Computed values

Q: What does DFT (PBE) give for a (0001)-oriented InCu3O2 surface (R-3m) (13.1 Å thick film)?
A: The EA is 3.90 eV.

Q: What does DFT (r2SCAN) give for a (10-11)-oriented GeBi2Se2Te2 surface (R-3m) (3.6 Å thick film)?
A: The VBM depth below vacuum is 4.49 eV.

Task: estimate the r²SCAN+rVV10 result for Ga substituting for Al in IrCoAl2 (P4/mmm) (25% Ga) (remark: doubtful: the average over energy may be far from the value at the Fermi level itself, and can even change the other way).
Answer: N(E) within ~0.4 eV of EF 0.235 states/eV per atom

Q: What does DFT (PBE) give for Tl substituting for Cd in defect chalcopyrite CdGa2Se4 (I-4) (1 in 5) (remark: doubtful: the moment doesn't fit the electron count, so bands are partly filled on this k-mesh)?
A: The net magnetic moment of the simulation cell (spin only) is 0.886 μ_B and the largest on-site spin moment is 0.163 μ_B.

Q: What does DFT (PBEsol) give for a (010)-oriented In6P5As surface (Cm) (6.3 Å thick film)?
A: The calculated direct band gap is 0.762 eV.

Task: estimate the DFT (PBE) result for In substituting for Sn (site 1 of 2) in Sn2GeSiO8 (Cmm2) (1 in 8).
Answer: lattice parameter along the a axis 6.513 Å, length of lattice vector b 6.499 Å, unit cell dimension c 6.074 Å, average distance from the impurity site to the 6 nearest atoms 2.130 Å and ΔV/V (per-atom volumes) 0.643 %

Q: What does DFT (PBE) give for a (100)-oriented FeB-type TiSi surface (Pnma) (13.1 Å thick film)?
A: The surface energy σ is 2.32 J m-2.

Q: What does DFT (PBEsol) give for Sb substituting for Sn in SnCSi6 (R3m) (1 in 4)?
A: The lattice parameter along the a axis is 7.484 Å, the unit cell dimension c is 9.230 Å, the average distance from the impurity site to the 4 nearest atoms is 2.459 Å and the ΔV/V (per-atom volumes) is -0.006 %.